Relaxed structures from a DFT study of one HCl molecule on free-standing graphene with a 16-atom hole (four rings, fused as in pyrene) whose 10 rim atoms are replaced by O

They can include metastable forms, forms that only their symmetry keeps from distorting, and reference structures, such as a clean host or a free molecule. Many lattices were held, and may come from another functional. Learned potentials proposed many of the starting structures, and made any amorphous part.

A sheet (102 C, 1 Cl, 1 H and 10 O atoms), relaxed in r2SCAN+rVV10:
114
Lattice="19.6483 0 0 -9.8242 17.0159 0 0 0 14" pbc="T T F"
C 14.177 0.333 5.549
O 4.256 0.437 5.547
C 6.719 0.356 5.549
C 14.195 1.738 5.547
C 4.335 1.799 5.542
C 6.755 1.764 5.546
C 9.215 1.767 5.549
C 11.699 1.763 5.549
O 3.103 2.413 5.538
C 12.944 2.447 5.548
C 5.511 2.481 5.542
C 7.977 2.47 5.546
C 10.456 2.478 5.548
O 15.397 2.452 5.544
C 3.026 3.849 5.533
C 15.414 3.849 5.545
O -1.755 3.91 5.536
O 0.531 3.903 5.522
C 5.501 3.913 5.541
C 7.978 3.899 5.545
C 10.453 3.887 5.547
C 12.934 3.874 5.548
C 1.807 4.55 5.531
C 4.266 4.587 5.538
C 6.736 4.609 5.543
C 9.206 4.6 5.546
C 11.695 4.589 5.548
C 14.174 4.578 5.548
C 16.623 4.567 5.543
C -0.615 4.657 5.537
C -3.059 6.002 5.548
C -0.615 6.018 5.544
C 1.831 5.993 5.538
C 4.28 6.013 5.54
C 6.744 6.027 5.544
C 9.206 6.026 5.546
C 11.682 6.015 5.549
C 14.145 5.998 5.55
C -1.857 6.736 5.549
C 0.63 6.726 5.543
C 3.059 6.718 5.541
C 5.515 6.729 5.543
C 7.98 6.734 5.546
C 10.441 6.739 5.548
C 0.616 8.143 5.548
C 3.063 8.145 5.546
C 5.519 8.156 5.546
C 7.975 8.158 5.547
C 10.435 8.153 5.55
C 1.84 8.858 5.548
C 4.296 8.861 5.547
C 6.752 8.872 5.547
C 9.198 8.874 5.549
C 6.756 10.299 5.549
O 5.557 16.577 5.549
C -4.363 16.682 5.55
C 11.681 0.349 5.551
C 9.2 0.356 5.551
C 12.904 6.717 5.55
C 15.36 6.721 5.55
C -4.299 8.149 5.553
C -1.857 8.148 5.552
C 12.9 8.147 5.552
C -3.085 8.868 5.553
C -0.62 8.864 5.551
C 11.672 8.868 5.551
C 14.114 8.866 5.553
C -5.545 10.295 5.554
C -3.09 10.299 5.555
C -0.626 10.278 5.553
C 1.835 10.283 5.551
C 4.3 10.288 5.55
C 9.184 10.291 5.55
C 11.672 10.28 5.552
C -4.331 11.017 5.555
C -1.868 11.001 5.555
C 0.608 10.99 5.553
C 3.071 10.99 5.552
C 5.534 11.005 5.551
C 7.983 11.025 5.55
C 10.43 10.998 5.552
C 12.873 11.014 5.553
C -6.808 12.448 5.553
C -4.36 12.437 5.554
C -1.881 12.427 5.555
C 0.608 12.416 5.555
C 3.079 12.407 5.553
C 5.549 12.431 5.552
C 10.429 12.359 5.552
C 8.007 12.469 5.551
C -3.119 13.142 5.555
C -0.639 13.129 5.555
C 1.836 13.117 5.554
C 4.313 13.104 5.553
O 9.286 13.114 5.551
O 11.571 13.105 5.551
C -5.6 13.166 5.553
C 6.788 13.173 5.551
C -0.642 14.538 5.555
C 1.837 14.546 5.554
C 4.302 14.536 5.553
O -5.582 14.564 5.552
C -3.129 14.568 5.554
O 6.707 14.603 5.55
C 0.599 15.249 5.554
C 5.482 15.216 5.551
C -4.38 15.277 5.552
C -1.885 15.253 5.554
C 3.06 15.252 5.553
C -1.867 16.667 5.552
C 0.614 16.66 5.552
C 3.095 16.66 5.551
H 1.715 1.93 7.268
Cl 1.512 2.302 8.478

A sheet (102 C, 1 Cl, 1 H and 10 O atoms), relaxed in r2SCAN+rVV10:
114
Lattice="19.6483 0 0 -9.8242 17.0159 0 0 0 14" pbc="T T F"
C 14.185 0.334 0.002
O 4.264 0.44 0.002
C 6.726 0.357 0.003
C 9.207 0.357 0.003
C 11.688 0.351 0.003
H 0.17 1.693 0.05
C 14.202 1.74 0.002
C 4.34 1.801 0.002
C 6.762 1.765 0.003
C 9.222 1.768 0.003
C 11.706 1.764 0.003
O 3.113 2.416 0.002
C 12.951 2.449 0.003
C 5.518 2.482 0.002
C 7.984 2.471 0.003
C 10.463 2.479 0.003
O 15.403 2.454 0.002
C 3.036 3.845 0.001
O -1.751 3.911 0.002
O 0.537 3.899 0.002
C 5.509 3.914 0.002
C 7.986 3.9 0.002
C 10.46 3.889 0.003
C 12.94 3.875 0.003
C 15.42 3.85 0.002
C 1.819 4.549 0.002
C 4.274 4.588 0.001
C 6.743 4.61 0.002
C 9.213 4.602 0.002
C 11.702 4.59 0.002
C 14.18 4.58 0.002
C 16.627 4.569 0.002
C -0.612 4.66 0.002
C -3.053 6.003 0.002
C -0.608 6.019 0.002
C 1.838 5.993 0.001
C 4.288 6.014 0.001
C 6.751 6.028 0.001
C 9.213 6.028 0.002
C 11.689 6.017 0.002
C 14.152 6 0.002
C -1.851 6.738 0.002
C 0.638 6.727 0.002
C 3.066 6.719 0.001
C 5.522 6.731 0.001
C 7.987 6.736 0.001
C 10.448 6.74 0.002
C 12.911 6.719 0.002
C 15.366 6.723 0.002
C -1.85 8.149 0.002
C 0.623 8.143 0.002
C 3.07 8.146 0.001
C 12.906 8.149 0.002
C -4.293 8.151 0.002
C 5.526 8.157 0.001
C 7.982 8.16 0.001
C 10.441 8.155 0.002
C -3.078 8.87 0.002
C -0.613 8.865 0.002
C 1.847 8.86 0.001
C 4.303 8.863 0.001
C 6.759 8.873 0.001
C 9.205 8.876 0.001
C 11.678 8.87 0.002
C 14.12 8.868 0.002
C -5.539 10.297 0.002
C -3.083 10.3 0.002
C -0.619 10.279 0.002
C 1.841 10.284 0.001
C 4.307 10.289 0.001
C 6.763 10.301 0.001
C 9.191 10.293 0.001
C 11.678 10.282 0.002
C -4.324 11.019 0.002
C -1.861 11.002 0.002
C 0.615 10.992 0.002
C 3.078 10.991 0.001
C 5.541 11.006 0.001
C 7.99 11.027 0.001
C 10.436 11 0.001
C 12.88 11.016 0.002
C -4.353 12.439 0.002
C -1.874 12.429 0.002
C 0.615 12.417 0.002
C 3.086 12.409 0.001
C 5.557 12.432 0.001
C 10.436 12.362 0.002
C -6.801 12.45 0.002
C 8.014 12.472 0.001
C -3.113 13.144 0.003
C -0.632 13.131 0.002
C 1.843 13.119 0.002
C 4.32 13.106 0.001
O 9.293 13.116 0.002
O 11.577 13.107 0.002
C -5.593 13.168 0.002
C 6.795 13.176 0.001
C -0.635 14.54 0.003
C 1.844 14.548 0.002
C 4.309 14.537 0.002
O -5.575 14.566 0.002
C -3.123 14.57 0.003
O 6.714 14.605 0.002
C 5.49 15.218 0.002
C -4.374 15.279 0.002
C -1.878 15.255 0.003
C 0.606 15.251 0.003
C 3.067 15.254 0.002
O 5.563 16.579 0.002
C -4.356 16.685 0.002
C -1.86 16.668 0.003
C 0.621 16.662 0.003
C 3.102 16.662 0.002
Cl -0.204 0.467 0.083
